DFT results

## ordered Ge0.5Si0.5O2 [Cmmm, orthorhombic], uniaxial [100] strain of +1.6%
HSE06@PBE results
calculated min. direct gap: 4.953 eV

## Zr2Mn3Fe9As7 (zirconium manganese iron arsenide) [P-6, hexagonal]
PBE results
mean atomic volume: 13 Å^3/atom